We ran PBEsol+D3(BJ) on a (11-20)-oriented wurtzite GaP surface (11.6-Å-thick slab) and found that its valence band maximum below the vacuum level is 5.40 eV. As measured, GaP (F-43m) has an ionisation energy of 6.01 eV.

We ran PBE on a (110)-oriented zinc-blende AlAs surface (space group F-43m, #216) (8.1-Å-thick slab) and found that its valence band maximum below the vacuum level is 5.36 eV. Measurements on AlAs (F-43m) find an ionisation energy of 6 eV.

When a (11-20)-oriented Pb5S3SeTe surface (space group R3m, #160) (4.3-Å-thick slab) is calculated with LDA, the valence band maximum below the vacuum level is 5.05 eV.

When an atomically thin sheet of BiTeI (space group P3m1, #156) (2 monolayers) is calculated with revPBE+D3(BJ) (remark: doubtful), the valence band maximum below the vacuum level is 4.91 eV.